[DD-PBE0 on HSE06 geometries] diamond (C), V_{C}–N_{C} complex, charge -2, spin 1/2, about Cs symmetry, nucleus: C with 4 C at 1.48 to 1.55 Å, 1.48 Å from the atom with the most spin, mean of 2 alike: isotropic ¹³C hyperfine coupling constant = -14.4 MHz, dipolar ¹³C hyperfine coupling constant T (A∥ = a_iso + 2T) = 0.92 MHz, site spin magnetisation (Voronoi-cell integration) = -0.004 electrons
[r2SCAN on HSE06 geometries] low quartz (SiO2), C_{O}–C_{O} complex, charge +1, spin 1/2, about C1 symmetry, nucleus: C with 1 C at 1.30 Å and 2 Si at 1.87 Å, part of the defect and with the most spin (remark: this charge is never the stable one; in a test radical the isotropic part was over 25% off the all-electron value): isotropic ¹³C hyperfine coupling constant = 24.4 MHz, dipolar ¹³C hyperfine coupling constant T (A∥ = a_iso + 2T) = 35.1 MHz
[r2SCAN on HSE06 geometries] 4H-SiC, O_{i}–C_{i} complex, 4H polytype, charge +1, spin 1/2, about Cs symmetry, nucleus: C with 2 C at 1.44 to 1.48 Å and 1 Si at 1.72 Å, part of the defect and with the most spin (remark: in a test radical the isotropic part was over 25% off the all-electron value): isotropic ¹³C hyperfine coupling constant = 97.6 MHz, dipolar ¹³C hyperfine coupling constant T (A∥ = a_iso + 2T) = 55.4 MHz
[PBEsol on HSE06 geometries] HfZrO4 in Pc, point defect C_{O}, polar orthorhombic phase, Hf and Zr in alternate (001) planes, charge -1, spin 1/2, on the O site with 2 Hf and 2 Zr at a mean 2.19 Å, about C1 symmetry, nucleus: C with 2 Hf at 2.14 to 2.23 Å and 2 Zr at 2.19 to 2.21 Å, part of the defect and with the most spin (remark: this charge is never the stable one): isotropic ¹³C hyperfine coupling constant = 31.8 MHz, dipolar ¹³C hyperfine coupling constant T (A∥ = a_iso + 2T) = 52.2 MHz, site spin magnetisation (Voronoi-cell integration) = 0.607 electrons